Simulation summary

[PBEsol+DMFT] cubic titanium carbide: largest lasting moment of a d shell in the paramagnet = 0.051 μB, largest instantaneous moment of a d shell = 1.485 μB, mass enhancement of the quasiparticles = 1.036
[PBEsol+DMFT] 3R-MoSe2 (space group R3m): largest lasting moment of a d shell in the paramagnet = 0.036 μB, largest instantaneous moment of a d shell = 1.756 μB